Task: estimate the r2SCAN+rVV10 result for a surface Al atom (bonded to 4 O; 3.0 Å below the adsorbate-free surface's top heavy atom) beside reacted Mo(NtBu)2(NMe2)2 (turned into C12H31MoN4 (with H from the slab, on O)) on amorphous Al2O3 with 7.2 OH groups/nm² (at a coverage of 0.45/nm²) (remark: one small patch, and a learned potential made the glass; the surface is metastable, as it has a lower form; other products may be lower).
Answer: shortest Al–O bond length 1.74 Å and longest Al-O bond distance 1.80 Å